## orthorhombic HfTaSi (Fmmm)
r2SCAN results
λ$_e$-ph: 0.380
electron mean free path at 300 K: 5.460 nm